PBEsol on HSE06 geometries run on wurtzite ZnO, Ru substituting for Zn, charge +1, spin 5/2, about C3v symmetry, nucleus: Zn with 4 O at 1.95 to 2.02 Å, 3.29 Å from the atom with the most spin, mean of 3 alike (remark: the isotropic part lacks core polarization) finished: isotropic ⁶⁷Zn hyperfine coupling a = 1.34 MHz, axial ⁶⁷Zn hyperfine coupling b (A∥ = a + 2b) = 0.28 MHz